DFT results

compound; symmetry; system; theory; remark; result
amorphous Si3N4 surface with 4.3 NH2 nm⁻² and 4.3 NH nm⁻²; -; tetrakis(dimethylamido)titanium adsorbed, 1.16 nm² surface unit cell; transition-state theory on ωB97M-V//r2SCAN+rVV10; "not checked against measurements; one patch of a glass that a learned potential made; the slab has a lower form"; "kB T² d ln k_des/dT for molecular desorption at 250 °C 0.90 eV; log10 of the molecular desorption rate constant in s⁻¹ at 150 °C 7.7; log10 of the molecular desorption rate constant in s⁻¹ at 250 °C 9.7; log10 of the molecular desorption rate constant in s⁻¹ at 350 °C 11.1; log10 of the molecular desorption rate constant in s⁻¹ at 450 °C 12.1"
theta-Al2O3; C2/m; interstitial H, charge 0, spin 1/2, about Cs symmetry, nucleus: Al with 6 O at 1.85 to 2.01 Å, 4.01 Å from the atom with the most spin, mean of 2 alike; DD-PBE0 on HSE06 geometries; this charge is never the stable one; "quadrupole coupling constant CQ(²⁷Al) 3.08 MHz; N↑ − N↓ in the atom's Voronoi cell 0.004 electrons"
alpha-quartz SiO2; P3221; B on Si's site next to Ge on Si's site, charge +1, spin 1, about C1 symmetry, nucleus: O with 1 B at 1.45 Å and 1 Si at 1.68 Å, 2.36 Å from the atom with the most spin; HSE06; HSE06, which gave the structure, may spread the hole too far; atomic p spin population ρp (PAW sphere) 0.440 electrons
isolated slab with 6 metal-atom layers built from bulk P21/c HfO2 in the (-111) orientation; -; bare slab, 2 Nd_Hf + 1 V_O per 44 Å² cell, Nd in the middle layers; r2SCAN+rVV10; not checked against measurements; "average effective coordination number of Nd 7.2; mean Nd–ligand bond length 2.380 Å; average Bader charge on the neodymium atoms 2.17 e; minimum Nd–Nd separation 3.81 Å; smallest separation between neodymium and a vacant oxygen site 1.92 Å; mean change in the vectors of bonds distant from the dopant sites 0.09 Å"
initially bare GaN(10-10), after adsorbing 4.1 HCl per nm²; -; 0.99 nm² cell; r2SCAN+rVV10; from a provisional projection; "average ICOHP of the Cl-Ga bonds for added Cl coordinated to 1 Ga -6.89 eV; ICOBI bond index of the Cl–Ga bonds, averaged over added Cl with Ga coordination number 1 0.86"
gas-phase dissociative ionization e⁻ + Fe(dmbd) → Fe⁺ + dmbd + 2 e⁻; -; dmbd: 2,3-dimethylbutadiene; ωB97M-V//ωB97X-D3(BJ); "not checked against measurements; a ground state's spin is unsure"; 0 K thermochemical limit for the reaction 8.73 eV
zincblende AlN with 4.17% of the cations replaced by Mg and 4.17% of the anions by O; -; fully relaxed Al46Mg2N46O2 supercell, one special quasi-random structure; r2SCAN+rVV10; -; "mean Bader charge on Al atoms 2.49 e; mean Bader charge on Mg atoms 1.69 e; mean Bader charge on N atoms -2.49 e; mean Bader charge on O atoms -1.78 e"
[Ga(NH3)(OH)(H2O)4]²⁺(aq); -; singlet state, octahedral geometry; B3LYP-D4/C-PCM with 12 explicit outer waters; -; "average Ga–NH3 bond length 2.061 Å; Ga–O(H) bond length (avg.) 1.900 Å; d_avg(Ga–OH₂) 2.044 Å; total number of HBs donated to the outer solvating waters 9; number of hydrogen bonds accepted from outer-sphere water molecules 2"
Hf solute at the Σ5(310)[001] STGB in bcc Mo; -; solute coverage of one atom per 0.78 nm²; PBEsol; only its sign in r2SCAN was checked against measurements; Δ(2γ_int) per solute atom in the Rice-Wang model, solute at its most stable site on either fracture surface (negative = embrittling) -0.61 eV
H-covered Si(001)-2×1; -; "reaction Si2H6(g) + H* → Si2H5* + H2(g) (exchange with a surface group; the molecule's Si atom gives one of its own H atoms to the leaving group, and takes the surface's) at a surface Ge atom next to Si, 2.36 nm² cell"; r2SCAN+rVV10; -; "Si-Ge internuclear distance across the new bond in the optimized product structure 2.39 Å; Si-H internuclear distance across the new bond in the optimized product structure 1.49 Å"
hydroxylated monoclinic ZrO2(-111), with 4.5 bridging OH per nm², carrying the product of Mo(CO)6 → Mo(CO)5* + CO; -; reaction Mo(CO)5* + H2 → Mo(CO)5(H2) (which leaves the surface), 1.33 nm² cell, gas at 10 Pa; transition-state theory on optB88-vdW//r2SCAN+rVV10; not checked against measurements; "base-10 logarithm of the per-site net rate in s⁻¹ at 150 °C, assuming no competing reactions -6.9; base-10 logarithm of the per-site net rate in s⁻¹ at 250 °C, assuming no competing reactions -4.9; base-10 logarithm of the per-site net rate in s⁻¹ at 350 °C, assuming no competing reactions -3.6; base-10 logarithm of the per-site net rate in s⁻¹ at 450 °C, assuming no competing reactions -2.6"
C; Fd-3m; Ni on C's site, net spin 1 μB at charge +1 and 2 μB at charge 0; HSE06; "the spin is unsure; such values missed their lab check"; "Franck–Condon energy EFC in final charge state +1, from the ground-state geometry of initial charge state 0 0.21 eV; Huang–Rhys factor on the q = +1 potential energy surface, starting from the q = 0 structure 4.5; effective phonon energy ħΩ in charge state +1, along the +1/0 configuration coordinate 47 meV; Franck–Condon energy EFC in final charge state 0, from the ground-state geometry of initial charge state +1 0.21 eV; Huang–Rhys factor on the q = 0 potential energy surface, starting from the q = +1 structure 4.3; effective phonon energy ħΩ in charge state 0, along the +1/0 configuration coordinate 48 meV"
free-standing (01-11) film of 4 cation layers cut from hexagonal (P-3m1) La2O3; -; indices based on a 3.9 × 3.9 × 6.1 Å unit cell, bare surfaces; one-shot HSE06 on r2SCAN+rVV10 orbitals and geometries; "this method missed its lab check; the k-mesh can miss a band edge"; IE from the bulk valence band edge (two-face mean) 5.88 eV
CuAu-ordered GaAlAs2; P-4m2; H on As's site, an ordered alloy; HSE06; -; "(2+/0) thermodynamic transition level above the valence band edge 0.71 eV; (2+/0) thermodynamic transition level below the conduction band edge 1.13 eV; (0/2−) thermodynamic transition level above the valence band edge 1.35 eV; (0/2−) thermodynamic transition level below the conduction band edge 0.50 eV"
non-crystalline In–Ga–Zn oxide with [In]:[Ga]:[Zn] = 3:1:2; -; "O atom (bonded to 2 In and 2 Zn; 3.37 Å from the defect) (the higher in coupling of 2 such) at an O vacancy holding one H (charge +1; as H on metal; the missing O was bonded to 3 In; nearest metals In at 2.1 Å, In at 2.2 Å, In at 2.6 Å, Zn at 3.3 Å and Zn at 3.5 Å)"; HSE06 on r2SCAN geometries; "such values missed their lab check; a learned potential made the glass; the sign means little, as η is near 1"; ¹⁷O quadrupole coupling constant (C_Q) -2.28 MHz
beta-Ga2O3; C2/m; Si on Ga's site next to interstitial H, charge 0, on the Ga site with 4 O at 1.84 to 1.87 Å; r2SCAN; such values missed their lab check, which had only other elements; "initial-state shift in Ga 2p core-electron binding energy (ΔCEBE) from its perfect-crystal value, for a single atom 2.1 Å from the defect center -0.16 eV; Ga 2p binding-energy shift from the defect-free crystal in the initial-state approximation (average of 2 atoms 2.9 Å from the defect center) 0.10 eV; initial-state shift in Ga 2p core-electron binding energy (ΔCEBE) from its perfect-crystal value, for a single atom 3.2 Å from the defect center 0.13 eV; initial-state shift in Ga 2p core-electron binding energy (ΔCEBE) from its perfect-crystal value, for a single atom 3.6 Å from the defect center 0.03 eV; initial-state shift in Ga 2p core-electron binding energy (ΔCEBE) from its perfect-crystal value, for a single atom 3.7 Å from the defect center 0.00 eV; initial-state shift in Ga 2p core-electron binding energy (ΔCEBE) from its perfect-crystal value, for a single atom 3.8 Å from the defect center 0.16 eV"
gaseous POCl3; -; name: phosphoryl chloride; ωB97X-D3(BJ); -; "net Hirshfeld charge on the P atom 0.39 e; net Hirshfeld charge on the O atom -0.36 e; Hirshfeld net atomic charge on each chlorine -0.01 e"
InGaZnO4 (amorphous, low density, 5.53 g/cm³); -; Ga atom (bonded to 4 O at 1.80 to 1.89 Å), quenched sample no. 7, free of defects; LAK on r2SCAN geometries; "such values missed their lab check; a learned potential made the glass"; C_Q(⁷¹Ga) 19.0 MHz
non-crystalline In–Ga–Zn oxide with [In]:[Ga]:[Zn] = 5:1:3; -; "O atom (bonded to 1 In, 1 Ga and 2 Zn; 3.57 Å from the defect) at an O vacancy (charge 0; the missing O was bonded to 2 In and 2 Zn; nearest metals In at 1.4 Å, Zn at 1.8 Å, Zn at 2.6 Å, In at 2.6 Å and Zn at 3.1 Å)"; r2SCAN; "not checked against measurements; a learned potential made the glass; with the core hole its sign may differ"; "initial-state oxygen 1s core-electron binding energy minus its mean value in the film without defects 0.39 eV; O 1s BE shift (initial state only, same atom, defective minus pristine) -0.11 eV"
Ru(0001) (clean surface); -; "Si atom (in ClSi; bonded to Cl, and to 3 Ru of the surface) of reacted SiCl2 (split into ClSi (on Ru) and Cl (on Ru)), adsorbate coverage of 0.99 per nm²"; r2SCAN ΔSCF on r2SCAN+rVV10 geometries; "its lab check passed, but had no case like this; other products may be lower"; Si 2p3/2 BE (vs. EF, one-point calibration to experiment) 99.35 eV
SiH(CH3)3* → Si(CH3)3* + H* on Ir(111); -; -; rev-vdW-DF2; "this method missed its lab check; the path may rise further; it probably has a faster way to split; only an estimate, as no saddle converged"; "reaction barrier measured from the adsorbed reactant 0.16 eV; apparent activation energy relative to the gas-phase reactant -0.28 eV"
Si-H cleavage reaction between F⁻(aq) and the SiH2(GeH3)-H cluster model of SiGe; -; 3 additional explicit H₂O, etchant at 1 mol L⁻¹, associative reaction path; ωB97M-V/C-PCM//B3LYP-D4; "this method missed its lab check; the change with temperature is unreliable"; log10(k_Eyring/s⁻¹) per bond at 80 °C with 1 mol/L etchant -5.2
bare Pt(111) slab; -; reaction Si(nPr)(OMe)3 → Si(nPr)(OMe)2* + OMe* (Si(nPr)(OMe)3 = trimethoxy(propyl)silane), A = 1.07 nm², P = 10 Pa; transition-state theory on optB88-vdW//r2SCAN+rVV10; "r2SCAN+rVV10 missed its lab check on sticking probabilities; its electronic state is in doubt; the product can fall back, so it assumes a further step that takes 1 s"; "base-10 logarithm of the per-site net rate in s⁻¹ at 150 °C, assuming no competing reactions -10.7; base-10 logarithm of the per-site net rate in s⁻¹ at 250 °C, assuming no competing reactions -11.8; base-10 logarithm of the per-site net rate in s⁻¹ at 350 °C, assuming no competing reactions -12.5; base-10 logarithm of the per-site net rate in s⁻¹ at 450 °C, assuming no competing reactions -13.0"
an isolated pair of neutral H and Mo atoms; -; lowest electronic state found, relative to the separate atoms; scalar-relativistic r2SCAN; not checked against measurements; "pair potential V(r) at r = 0.05 Å 8004.6 eV; pair potential V(r) at r = 0.07 Å 5011.1 eV; pair potential V(r) at r = 0.1 Å 2934.3 eV; pair potential V(r) at r = 0.125 Å 2036.6 eV; pair potential V(r) at r = 0.15 Å 1478.3 eV; pair potential V(r) at r = 0.2 Å 861.4 eV"